Computed values

CdZnSSe (#156), (0001) plane strained biaxially by -1% | PBEsol+U | energy relative to the unstrained cell 1.564 meV/atom | mean in-plane stress, positive in tension -1.027 GPa
GaAlAsBi (#24), (001) plane strained biaxially by +2% | DFT (PBEsol) | energy relative to the unstrained cell 5.040 meV/atom | mean in-plane stress, positive in tension 1.505 GPa
Hf2NbTa2C5 (#44), strained +2.25% in shear between [100] and [001] | DFT (PBE) | energy relative to the unstrained cell 4.859 meV/atom | shear stress 5.855 GPa
Sn2SSe (#166), biaxially strained by -1.5% in the (11-20) plane, cell otherwise fixed | DFT (PBEsol) | energy relative to the unstrained cell 4.860 meV/atom | mean in-plane stress, positive in tension -2.082 GPa
InGaTe2 (I4/mcm), +2.4% uniaxial strain along [001] | DFT (PBE) | energy relative to the unstrained cell 2.696 meV/atom | uniaxial stress, positive in tension 1.227 GPa
Sn2ZrTiO6 (#25), +2% [001] uniaxial strain | DFT (PBE) | energy relative to the unstrained cell 0.441 meV/atom | uniaxial stress, positive in tension 0.456 GPa
In3Al3N5P (P3m1), +0.8% biaxial strain in the (0001) plane | PET-OMAD-S (machine-learned potential) | energy relative to the unstrained cell 0.856 meV/atom | mean in-plane stress, positive in tension 1.262 GPa
Ga3AlPAs3 (Cm), +2.4% biaxial strain in the (010) plane, other dimensions held | GFN1-xTB (tight binding) | energy relative to the unstrained cell 10.71 meV/atom | mean in-plane stress, positive in tension 3.020 GPa
In2TeS (#69), (001) plane strained biaxially by +1% | DFT (PBEsol) | energy relative to the unstrained cell 0.990 meV/atom | mean in-plane stress, positive in tension 0.554 GPa
NaNbS2 (P63/mmc), -2.25% biaxial strain in the (0001) plane, other dimensions held | PET-MAD-S 1.6 (machine-learned potential) | energy relative to the unstrained cell 13.05 meV/atom | mean in-plane stress, positive in tension -5.374 GPa
SiGe (Pm), -3% uniaxial strain along [001] | DFT (PBEsol) | energy relative to the unstrained cell 8.619 meV/atom | uniaxial stress, positive in tension -4.208 GPa
potassium tantalate (#221), +3% [110] uniaxial strain | MACE-MPA-0+D3(BJ) (machine-learned potential) | energy relative to the unstrained cell 9.211 meV/atom | uniaxial stress, positive in tension 7.676 GPa
cubic BaZrO3 (Pm-3m), -2.25% biaxial strain in the (001) plane | CHGNet 0.3.0+D3(BJ) (machine-learned potential) | energy relative to the unstrained cell 16.35 meV/atom | mean in-plane stress, positive in tension -8.039 GPa
Co3Cu2 (C2/m), -0.8% biaxial strain in the (100) plane | MACE-MPA-0 (machine-learned potential) | energy relative to the unstrained cell 1.083 meV/atom | mean in-plane stress, positive in tension -1.937 GPa
Co3Ni4Cu3 (#156), (0001) plane strained biaxially by -2% | EAM (force field) | energy relative to the unstrained cell 10.67 meV/atom | mean in-plane stress, positive in tension -7.962 GPa
CdZn4Se5 (#160), (0001) plane strained biaxially by -1.5% | MACE-MPA-0 (machine-learned potential) | energy relative to the unstrained cell 3.780 meV/atom | mean in-plane stress, positive in tension -1.655 GPa
Al2PAs (#160), (0001) plane strained biaxially by -1% | DFT (PBEsol) | energy relative to the unstrained cell 2.433 meV/atom | mean in-plane stress, positive in tension -1.774 GPa
BiSb3SeTe5 (Cm), -3% biaxial strain in the (001) plane | PET-MAD-S 1.6+D3(BJ) (machine-learned potential) | energy relative to the unstrained cell 12.66 meV/atom | mean in-plane stress, positive in tension -2.159 GPa
InGaAl2Se6 (#146), +2% uniaxial deformation along [11-20], cell otherwise fixed | DFT (PBEsol) | energy relative to the unstrained cell 3.046 meV/atom | uniaxial stress, positive in tension 2.337 GPa
HfZrSe4, 2D sheet, biaxial in-plane strain ε = +3% | optB88-vdW | energy relative to the unstrained cell 19.12 meV/atom | mean in-plane stress, positive in tension 2.325 N/m
Ba3HfTi2O9 (Amm2), +1.2% uniaxial strain along [001] | SevenNet-l3i5+D3(BJ) (machine-learned potential) | energy relative to the unstrained cell 1.073 meV/atom | uniaxial stress, positive in tension 2.063 GPa
cadmium metastannate (#155), biaxially strained by +3% in the (11-20) plane, cell otherwise fixed | DFT (PBE) (remark: doubtful) | energy relative to the unstrained cell 19.89 meV/atom
Ag3CuAl8 (#21), (001) plane strained biaxially by -0.8% | PET-OMAD-S (machine-learned potential) | energy relative to the unstrained cell 0.825 meV/atom | mean in-plane stress, positive in tension -1.016 GPa
CoCu (#156), (0001) plane strained biaxially by +0.75% | MEAM (force field) | energy relative to the unstrained cell 1.204 meV/atom | mean in-plane stress, positive in tension 2.188 GPa